Task: estimate the r2SCAN result for a (012)-oriented triclinic Li5Nb6O18 surface (P1, #1) (remark: may be polar).
Answer: surface energy σ 0.9 J m⁻²

Task: estimate the r2SCAN result for monoclinic pentasulfur hexanitride (N6S5) (C2/c, #15).
Answer: modulus of rigidity (G) 5 GPa and Young's modulus (Y) 12 GPa

Task: estimate the r2SCAN+U result for monoclinic CaVSiO5 (P21/c, #14).
Answer: site magnetic moment (max.) 0.74 μB, μ0M 0.00 T and energy advantage of parallel spin alignment over the best alternative arrangement -1 meV per magnetic atom

Q: What does RPBE give for ThSi (Pnma) (remark: −0.25 eV on another face)?
A: The H adsorption energy (RPBE) is -0.45 eV.